First-principles data

## bare monoclinic HfO2(-111), band of the antisymmetric Si-C stretch of CH3 bonded to Si (mixed with the rock of CH3 bonded to Si; 2 modes per cell) at the reacting site after the step SiMe3(NMe2) → SiMe3* + NMe2*, 1.3 nm² cell
rev-vdW-DF2 results
remark: not checked against measurements; the product may have lower forms
IR intensity per cell with the field normal to the surface: 0.2 km/mol

## Ge(100)-(2×1):Cl with one Cl per dimer Ge atom, one impact of a neutral 25 eV Ar atom, incident at 0° to the surface normal, trajectory 0.90 Å from Cl (height 2.0 Å above the top) and 0.65 Å from a top-level Ge, 0 K slab
r²SCAN molecular dynamics results
remark: one trajectory, not a mean
kinetic energy of the retained atoms at the end of the 534 fs run: 7.07 eV
final potential energy gain after 534 fs: 8.32 eV
final energy loss to the surrounding solid through damping after 534 fs: 7.55 eV

## gallium zinc oxide (amorphous, 5 Ga per 1 Zn), O atom (bonded to 1 Ga and 2 Zn; 3.07 Å from the defect) at interstitial H (charge +1; as a hydroxyl; nearest metals Ga at 2.3 Å, Zn at 2.3 Å, Ga at 2.6 Å, Ga at 2.7 Å and Ga at 2.8 Å)
r2SCAN results
remark: not checked against measurements; a learned potential made the glass; includes a lasting rearrangement of the glass; without the cell's charged background, about 0.2 eV higher per unit of positive charge; with the core hole its sign may differ
initial-state O 1s core-level shift (CLS) from the mean O binding energy in the defect-free film: -0.48 eV
defect-induced initial-state shift in the O 1s binding energy of the same atom: 0.08 eV

## a-InGaZnO (In:Ga:Zn = 3:1:1), In atom (bonded to 6 O at 2.15 to 2.41 Å), undefected host, quenched structure no. 7
LAK on r²SCAN geometries results
remark: such values missed their lab check, which had only other elements; a learned potential made the glass
¹¹⁵In NQCC (C_Q): 188 MHz

## rutile GeO2 (P42/mnm) doped with Mo on 6.25% of the Ge sites (2.2×10²¹ cm⁻³), neutral dopants arranged periodically, fixed undoped r2SCAN cell, without spin-orbit interaction
r2SCAN results
remark: not checked against measurements
scattering potential of the dopant for conduction electrons (product of cell volume and r.m.s. matrix element, wave vector change 0.90 Å⁻¹, 1.89 eV from the band edge): 44 eV Å³

## indium gallium oxide (amorphous, 2 In per 1 Ga), 12 non-hydroxyl O atoms (those within 4 Å of the defect) at interstitial H (charge +1; as a hydroxyl; nearest metals Ga at 2.3 Å, In at 2.4 Å, Ga at 2.6 Å, In at 3.0 Å and In at 3.4 Å)
r2SCAN results
remark: not checked against measurements; a learned potential made the glass; without the cell's charged background, about 0.2 eV higher per unit of positive charge
average initial-state O 1s core-level binding energy shift relative to the same atoms in the defect-free structure: 0.06 eV

## low quartz (SiO2), pair made of F in an interstitial position and Si-site C, total spin moment of 1 μB in the -2 charge state and 0 μB in the -3 charge state
HISS results
remark: it has rearranged away from the named sites; a lower electronic state was found; the pair isn't bound at some charges; an unsure charge correction; such values missed their lab check
vertical absorption energy for exciting an electron from the defect at charge -3 to the conduction band: 4.74 eV
vertical emission energy for radiative capture of a hole by the defect in charge state -3: 4.24 eV

## β-Ga2O3 (C2/m), Pd on Ga's site, on the Ga site with 6 O neighbours at a mean 2.00 Å, net spin 0 μB at charge +1 and 1 μB at charge 0
r²SCAN + one-dimensional multiphonon theory with HSE06 coupling results
remark: from an extrapolated curve; other routes probably dominate; depends on where the coupling is taken; such values missed their lab check badly, and real capture can be far faster
direct non-radiative multiphonon capture cross-section for electrons at 300 K, defect initially in charge state +1: 3.8e-15 cm²

## GeS2 (amorphous), one CO2 molecule
transition-state theory on rev-vdW-DF2 on r²SCAN+rVV10 geometries results
remark: not checked against measurements; a learned potential made the glass; uncertain by an order of magnitude or more; a real film may be far more permeable; in some cells the barrier is only a lower bound for its path
log10 of the permeability coefficient in mol/(m·s·Pa) at infinite dilution and 200 °C, median over 5 simulation cells: -19.9
log10 of the permeability coefficient in mol/(m·s·Pa) at infinite dilution and 400 °C, median over 5 simulation cells: -18.5

## Pt (No. 225), kink in the A-type step on the (111) surface, non-reconstructed (9 7 13) vicinal model, 6.9 Å between kinks, 9.3 Å terraces, Pt site with CN = 11 for r_cut = 3.32 Å
PBEsol results
atomic shift from the bulk-truncated position perpendicular to the vicinal plane (positive toward the vacuum): 0.10 Å
average bond length change relative to bulk: 0.3 %
εd − EF (occupied states only): -3.12 eV

## reaction Ru(Me-amd)2(CO)2* → Ru(CH3NC(CH3)NCH2)(Me-amd)(CO)2* + H* on Ru(0001) precovered with 3.8 NH per nm², 1.59 nm² cell, Me-amd: N,N'-dimethylacetamidinate
optB88-vdW//rev-vdW-DF2 results
remark: the same calculation in rev-vdW-DF2 missed its lab check on clean surfaces' barriers
Ea from the adsorbed reactant: 0.57 eV
ETS − E(gas-phase reactant): -3.05 eV

## cluster of 4 Zn atoms on a WS2 monolayer, lowest-energy structure found, unreacted with the surface
r²SCAN+rVV10 results
remark: this method missed its lab check
per-atom dissociation energy of the supported cluster into isolated adatoms: 0.33 eV
detachment energy of one atom to an isolated adatom: 0.53 eV
E_f/atom, referenced to the bulk metal: 1.19 eV
cohesive energy per atom of the adsorbed cluster, including its bonding to the surface, vs. free atoms (positive = bound): 0.49 eV
E_2 + E_2 − EN (adsorbed clusters, N the total number of atoms): 0.90 eV

## a-InGaZnO4 with 6.9 OH/nm², reaction O-H* + O-WCl4* → (O)2WCl3* + HCl (later ligand exchange; following O-H* + WCl5 → O-WCl4* + HCl; the grafted W is bonded to one O and one OH of the surface), surface supercell of 1.16 nm²
rev-vdW-DF2//r²SCAN+rVV10 results
remark: not checked against measurements; charge probably enters the slab's conduction band, so it's sensitive to the k-mesh and method; may be largely strain; one patch of a glass that a learned potential made; other bonds change too; the initial surface has a lower form; the reference surface relaxed to a lower form; the starting fragment isn't quite the equation's
energy change of reaction, final state = separated products: 0.19 eV

## Si(111) surface with each topmost Si atom capped by a single OH, etch step (*Si)3Si(OH) + HF(g) + H2O(g) → (*Si)2SiF(OH) + *SiH + H2O(g) (HF breaking the Si-Si back bond, with H2O as the proton's relay), in-plane cell area of 1.15 nm²
r²SCAN+rVV10 results
equilibrium length of the product's new Si-F bond: 1.62 Å
equilibrium length of the product's new Si-H bond: 1.49 Å

## initially bare Mo(110), then modified (added Cl: 4.8 per nm²), recoil ejection of Cl from the surface, kick along the outward normal to the Cl atom, which has 3 Cl-Mo bonds to the surface and lies 0.01 Å below the highest atom, 0.84 nm² cell at 0 K, one trajectory after a recoil of 4.749 eV
r²SCAN molecular dynamics results
peak magnitude of the restoring force acting on the Cl recoil: 2.07 eV/Å
height of the Cl atom above its initial position when the force peaks: 0.78 Å
angle between the flight direction and the surface normal as the Cl comes clear: 5 deg
E_kin,∥(Cl) on clearing the surface: 0.01 eV
slab kinetic energy as the Cl atom clears the surface: 0.08 eV
largest slab-atom displacement at the moment the ejected Cl comes clear: 0.13 Å

## F-modified Al(100) (3.1 F nm⁻² added to the bare surface), recoil ejection of AlF from the surface, centre-of-mass kick of 8.665 eV on AlF along the outward normal, anchored by 3 Al-F bonds, Al 1.62 Å under the highest atom, 1.27 nm² cell, 0 K, one trajectory, fragment defined as the kicked atoms plus attached ligands, excluding any that came off
r²SCAN molecular dynamics results
greatest force pulling the departing fragment back: 6.47 eV/Å
height of the departing fragment above its starting position at the greatest restoring force: 0.76 Å

## an extra Ni atom in organosilicate glass (SiCOH) with one methyl group to each Si, charge -1, Fermi level at mid-gap, mean over cells' lowest sites
r2SCAN results
remark: not checked against measurements; the glass is a bond-switching model
dissolution energy relative to bulk Ni: 4.74 eV
insertion energy relative to an isolated Ni atom: 0.15 eV

## rutile GeO2, Ge-site Tc, charge +2, spin 1/2, about D2h symmetry
r²SCAN on HSE06 geometries results
total spin population on the Ge atoms: 0.06 electrons
total spin population on the O atoms: 0.12 electrons
total spin population on the Tc atoms: 0.82 electrons

## 4H-SiC, pair made of antisite Si on the C sublattice and Si-site Sc, most stable geometry for each charge state
r2SCAN results
remark: its two charges lie on unlike sites or axes; not checked against measurements
(+1/+3) defect level above the top of the valence band: 0.54 eV
linear pressure coefficient of ε(+3/+1) − E_VBM: 21 meV/GPa
∂(E_CBM − ε(+3/+1))/∂P: -19 meV/GPa

## Al/Mo co-substituted Pca2₁ HfO2 (Al on 6.25% of cation sites, Mo on 3.12% of cation sites), fully relaxed Hf29Al2MoO64 supercell, one special quasi-random structure
HSE06 results
remark: not checked against measurements
orientationally averaged ε∞: 4.41

## zircon (ZrSiO4), pair made of Zr-site Y and Si-site Al, charge -1, spin 1/2, about Cs symmetry, nucleus: Al with 4 O at 1.70 to 1.80 Å, part of the defect, 1.8 Å from the atom with the most spin
DD-PBE0 on HSE06 geometries results
remark: the sign means little, as η is near 1
²⁷Al quadrupolar coupling constant: -13.4 MHz

## Ge diffusion along the Σ5(210)[001] STGB in fcc Rh
PBEsol results
remark: the same calculation in r2SCAN missed its lab check
substitutional Ge energy relative to the most stable Ge site there: 0.00 eV
ΔE(Ge_Rh–V_Rh) vs. the lowest-energy Ge configuration there: 1.25 eV
relative energy of the Ge interstitial or interstitialcy, referenced to the most stable Ge state there: 0.61 eV

## Ir (No. 225), Ta randomly substituted for Ir, concentration of 5.8 per 100 host sites
PBEsol results
mass per unit volume: 22.3 g/cm^3
volume dilatation referred to a perfect lattice of as many sites (uncertain by no less than 0.5 percentage points): 1.1 %

## NbC (Fm-3m), Na migration by the interstitial mechanism
r2SCAN results
remark: not checked against measurements; sensitive to the numerical settings
barrier to long-range 3D migration: 1.19 eV
highest saddle-point energy along the Na diffusion path relative to bulk Na: 10.54 eV
migration barrier for purely interstitial diffusion, without occupying a host lattice site: 0.86 eV